Computed values

| compound | symmetry | case | functional | calculated bandgap energy [eV] |
|---|---|---|---|---|
| lead(IV) chloride | C2/c, monoclinic | at p = 3 GPa | B3PW91 | 3.0 |
| WRhCu₂ | P4/mmm, tetragonal | - | HSE | 0.0 |